DFT results

rev-vdW-DF2 run on Sr7PbO8 [Fm-3m] finished: V/N = 17.3 Å^3/atom
SevenNet-l3i5 (machine-learned potential) run on Sc4SbTe3 [I4/mmm] finished: V/N = 25.4 Å^3/atom